Simulation summary

compound  space group  case  functional  remark  result
hydroxylated anatase TiO2(001) surface with a terminal OH density of 4.7 nm⁻²  -  reaction O-H* + O-Ti(OMe)3* → (O)2Ti(OMe)2* + MeOH (later ligand exchange; following O-H* + Ti(OMe)4 → O-Ti(OMe)3* + MeOH; the grafted Ti is bonded to one O and one OH of the surface), 1.28 nm² supercell  transition-state theory on r²SCAN+rVV10  this method missed its lab check on barriers; may be largely strain; the products lie above the transition state  base-10 logarithm of the barrier-crossing rate constant in s⁻¹ at 100 °C 3.8; base-10 logarithm of the barrier-crossing rate constant in s⁻¹ at 200 °C 5.5; base-10 logarithm of the barrier-crossing rate constant in s⁻¹ at 300 °C 6.6; base-10 logarithm of the barrier-crossing rate constant in s⁻¹ at 400 °C 7.3
monoclinic ZrO2  P21/c  Al on Zr's site next to N on O's site, charge +3, spin 1/2, on the O site with 3 Zr at a mean 2.09 Å, about C1 symmetry, nucleus: Zr with 7 O at 2.07 to 2.31 Å, 3.23 Å from the atom with the most spin  HSE06  -  ⁹¹Zr quadrupole coupling constant CQ -45.2 MHz; asymmetry parameter of the electric-field-gradient (EFG) tensor 0.13; ∫(ρ↑ − ρ↓) dV over the atom's Voronoi cell 0.012 electrons; Ns↑ − Ns↓ in the atom's PAW sphere 0.003 electrons; p-projected spin magnetization within the atom's PAW sphere 0.002 electrons; d-projected spin magnetization within the atom's PAW sphere 0.006 electrons
amorphous gallium zinc oxide with an atomic Ga:Zn ratio of 5:1  -  Ga atom (bonded to 5 O at 1.91 to 2.06 Å), quenched structure 4, no defects  r²SCAN with semicore states  such values missed their lab check; a learned potential made the glass  C_Q(⁷¹Ga) -6.2 MHz
gas-phase reaction ReCl5 + H2O2 → Re(OOH)Cl4 + HCl  -  -  PBE0-D3(BJ)//ωB97X-D3(BJ)  the same calculation in ωB97M-V missed its lab check on transition metals' reaction enthalpies; strong spin-orbit coupling is left out  enthalpy of reaction at 298 K -20.7 kJ mol⁻¹
reactant complex of the gas-phase abstraction Pt(MeCp)(CH3)3 + O → Pt(cyclo[C(CH2)CHCHCHCH])(CH3)3 + OH  -  total spin 1  ωB97M-V//ωB97X-D3(BJ)  not checked against measurements  H − H(separated reactants) at 298 K -45.3 kJ mol⁻¹
CNTi2  No. 141  V_Ti–Cl complex, Cl next to 5 Ti and 4 C and 5 N, host C displaced off the lattice sites, including the vacancy's formation, Cl taken from HCl with release of H2, removed Ti referred to the pure element  r2SCAN  not checked against measurements  solution energy without ZPE correction 7.57 eV; ZPE-corrected solution energy 7.58 eV
rutile GeO2  -  Sb atom occupying a Ge lattice site paired with a missing Ge atom, charge -2, spin 1/2, about C1 symmetry, nucleus: O with 2 Ge at 1.91 Å, with the most spin  PBEsol on HSE06 geometries  the sign means little, as η is near 1  ¹⁷O quadrupolar coupling constant CQ -6.76 MHz
abstraction reaction WOF4 + SiCl3 → WOF3 + SiCl3F in the gas phase  -  -  ωB97M-V//ωB97X-D3(BJ)  -  transmission coefficient κ (Eckart tunneling, highest TS, 100 °C) 1.5; transmission coefficient κ (Eckart tunneling, highest TS, 200 °C) 1.3; transmission coefficient κ (Eckart tunneling, highest TS, 300 °C) 1.2; transmission coefficient κ (Eckart tunneling, highest TS, 400 °C) 1.1
bare Si(100)-p(2×2) surface with asymmetric dimers  -  one impact of a neutral 25 eV Br atom, incident perpendicular to a 0 K slab, targeted 0.1 Å from the uppermost Si atom, undeflected path passing 0.10 Å from a top Si atom and 1.82 Å from one 1.4 Å below the top  PBEsol on r²SCAN geometries  not checked against measurements; not converged with the k-mesh; one trajectory, not a mean  residual energy change of the relaxed slab with the Br and everything it emitted, at rest, versus the pristine slab and the isolated projectile 1.01 eV
Ag(111) (clean surface)  -  ordered monolayer of the sulfonic acid C4H10O3S (R-SO3H → RSO3* + ½ H2, R = butyl), coverage 3.47 molecules nm⁻², 1 per surface cell  rev-vdW-DF2  not checked against measurements  energy of reaction per attached molecule starting from the unfunctionalised substrate and the gas (negative if downhill) -1.02 eV; area-normalised energy of reaction between the uncoated substrate and the vapour (negative when exothermic) -3.6 eV/nm²; Φ_bare 4.81 eV
the product complex of the gas-phase protolysis Ru(C2H5)Cp(CO)2 + CH3SH → Ru(C2H5)(CH3S)(CO)2 + CpH  -  singlet  r²SCAN-D4//ωB97X-D3(BJ)  not checked against measurements  H − H(separated reactants) at 298 K 52.4 kJ mol⁻¹
(0001) surface of β-Si3N4 terminated by OH (6.0 nm⁻²) and NH (6.0 nm⁻²)  -  etch step (*N)2Si(OH)2 + H2O(g) → (*N)Si(OH)3 + *NH (H2O breaking the Si-N back bond; once the site has reacted with 1 H2O; the site also has a dative bond to *NH2), cell area 1.50 nm²  transition-state theory on HSE06-D3(BJ)//r²SCAN+rVV10  r2SCAN+rVV10 missed its lab check on barriers; a higher saddle may lie on the way; includes the relief of any strain from the step before; the surface is metastable, as it has a lower form  base-10 logarithm of the reaction rate in s⁻¹ per unoccupied site, starting from the gaseous reactant at 1 Torr and 250 °C -4.2; base-10 logarithm of the reaction rate in s⁻¹ per unoccupied site, starting from the gaseous reactant at 1 Torr and 600 °C -1.8; log₁₀ of the surface reaction rate constant k (s⁻¹) from the adsorbed state at 25 °C -9.1; log₁₀ of the surface reaction rate constant k (s⁻¹) from the adsorbed state at 250 °C 0.1; log₁₀ of the surface reaction rate constant k (s⁻¹) from the adsorbed state at 600 °C 5.0
4H-CSi  No. 186  B atom occupying a Si lattice site paired with a Be atom occupying a Si lattice site, 4H polytype, charge 0, spin 1/2, on the hexagonal site of Si and the hexagonal site of Si, about C1 symmetry, nucleus: Be with 3 C at 1.77 to 1.82 Å, part of the defect, 1.82 Å from the atom with the most spin  r²SCAN on HSE06 geometries  the cell is far too small for this state  ⁹Be isotropic hyperfine interaction constant a 1.36 MHz; ⁹Be dipolar HFC constant A_dip (A∥ = A_iso + 2A_dip) -0.51 MHz; beryllium-9 nuclear quadrupole coupling constant (NQCC) 2.04 MHz; ∫(ρ↑ − ρ↓) dV over the atom's Voronoi cell 0.014 electrons
bilayer of WSiGeN4 (N-Si-N-W-N-Ge-N from the bottom) on WSiGeN4 (N-Ge-N-W-N-Si-N from the bottom) in AbBcBbA BcCaCcB stacking  -  stacking sequence read from the bottom up, capital letters denote anions  HSE06-D3(BJ) on r²SCAN+rVV10 geometries  not checked against measurements  electrostatic potential step Δφ across the slab (vacuum above minus below) 152.3 mV
an O vacancy near the interface of SiO2 on GaN(1-100)  -  2.3 Å into the amorphous SiO2 from interface 1, at a site bonded to 2 Si  HSE06  one site in one model; this method missed its lab check  defect transition level (+2/0) above EV of GaN 1.41 eV; CTL (+2/0) depth below the GaN CBM 1.80 eV; +2/0 CTL referenced to the VBM of amorphous SiO2 2.38 eV; (+2/0) charge transition level below the CBM of amorphous SiO2 5.09 eV
(101)-oriented alpha-cristobalite SiO2 with 4.9 Q3 Si-OH surface sites per nm²  -  band of the antisymmetric W-F stretch of F bonded to W (the lower in wavenumber of 2 such; one mode per cell) at the reacting site after the step O-SiMe3* + WF6 → O-WF5* + SiMe3F (earlier: SiMe3(NMe2) binds at O-H and loses NMe2 as HNMe2), 1.6 nm² surface cell  r²SCAN+rVV10  not checked against measurements; the product may have lower forms  infrared band strength per cell for out-of-plane polarisation 3.1 km/mol
a Si dangling bond (backed by two Si and one O) with As in place of the Si near the interface of HfSiO4 on Si(001)  -  0.6 Å into the Si from interface 2, the lower (001) face of Si against HfSiO4  HSE06  one site in one model; not checked against measurements  passivation reaction energy (negative if exothermic) exchanging atoms with grey As and Si (Fermi level at mid-gap of Si) -0.09 eV
reaction RhCp(CO)2* → RhCp(CO)* + CO* on Rh(211) precovered with 11.2 H per nm²  -  supercell area of 1.78 nm²  rev-vdW-DF2  this method missed its lab check on clean surfaces' barriers  apparent activation barrier, referenced to the gas-phase reactant -3.46 eV; transition-state energy relative to that on the clean surface, both referenced to the gas phase 1.16 eV
molybdenum carbide MoC  No. 187  Ag atom occupying a Mo lattice site  r2SCAN  -  QTAIM atomic charge q(Ag) 0.31 e; magnetic moment on the Ag atom 0 Bohr magnetons; trace of the relaxation volume tensor 3.0 Å³; d_min(Ag-C) 2.34 Å; d_min(Ag-Mo) 2.79 Å
gallium nitride GaN  -  Cd atom occupying a Ga lattice site paired with a Mg atom occupying a Ga lattice site, net magnetization 2 μB (q = 0), 1 μB (q = -1)  r2SCAN  from an extrapolated curve; such barriers missed their lab check, and real ones can be far lower  hole capture barrier Eb (classical, CCD, initial charge state q = -1) 0.00 eV
ordered Ga0.875Al0.125As  No. 216  W atom occupying a Ga lattice site, ordered alloy, lattice site 4a, coordination shell As ×4 at avg. 2.46 Å, best-case growth for forming this defect, Δμ(W) = 0 eV, Δμ(Ga) = -0.75 eV w.r.t. the pure elements  r²SCAN with HSE06 band edges  not converged with the cell's size; not checked against measurements  formation energy E_f of the defect with charge +2 for a Fermi level at the top of the valence band 2.11 eV
InAlP2  P-4m2  Pd on In's site  HSE06  -  dNN(Pd–P) at q = +1 2.37 Å; Pd off-site displacement, q = +1 0.02 Å; dNN(Pd–P) at q = 0 2.35 Å; Pd off-site displacement, q = 0 0.05 Å; dNN(Pd–P) at q = -1 2.40 Å; Pd off-site displacement, q = -1 0.01 Å
amorphous Ga-Zn oxide (Ga:Zn = 1:1)  -  Ga atom (bonded to 4 O; 3.14 Å from the defect) at an O vacancy with one H 2.5 Å away (charge -1; as H on metal; the missing O was bonded to 1 Ga and 2 Zn; the metals nearest to the vacant site are Ga at 1.6 Å, Zn at 1.7 Å, Zn at 2.2 Å, Ga at 2.9 Å and Ga at 3.3 Å)  r2SCAN  not checked against measurements; a learned potential made the glass; metals trap two of the electrons; without the cell's charged background, about 0.2 eV higher per unit of positive charge; with the core hole its sign may differ  initial-state ΔBE(Ga 1s) vs. the Ga mean in the defect-free film -0.18 eV; initial-state Ga 1s core-level binding energy shift relative to the same atom in the defect-free structure -0.11 eV
baddeleyite-type HfO2  -  Rh interstitial defect, charge 0, spin 1/2, about C1 symmetry, nucleus: Hf with 7 O at 2.13 to 2.26 Å and 1 Rh at 2.46 Å, 2.46 Å from the atom with the most spin  HSE06  this charge is never the stable one  ∫(ρ↑ − ρ↓) dV over the atom's Voronoi cell -0.022 electrons; Ns↑ − Ns↓ in the atom's PAW sphere -0.001 electrons; p-projected spin magnetization within the atom's PAW sphere -0.001 electrons; d-projected spin magnetization within the atom's PAW sphere -0.018 electrons